## clean Co(0001), surface Co atom (bonded to 9 Co, and to 2 C and Co of the adsorbate; 0.3 Å above the adsorbate-free surface's top heavy atom) beside reacted CoCp2 (split into C10H8Co (on Co) and 2 × H (on Co)), coverage 1.19 per nm²
r²SCAN on r²SCAN+rVV10 geometries results
remark: other products may be lower
Bader charge on Co in the ground state: 0.20 e
Bader charge of Co with the core hole (hole charge included): 0.07 e
ground-state spin moment localized on Co: 1.84 μ_B
m_spin at the Co site (core hole present): 0.47 μ_B

## bare CoSi2(111), ending in a Si-Co-Si trilayer, surface Co atom (bonded to 7 Si, and to 2 C of the adsorbate; 0.4 Å below the adsorbate-free surface's top heavy atom) beside intact adsorbed CpH, coverage 0.91 per nm²
r²SCAN on r²SCAN+rVV10 geometries results
Bader charge on Co in the ground state: -0.73 e
Bader charge of Co with the core hole (hole charge included): -0.52 e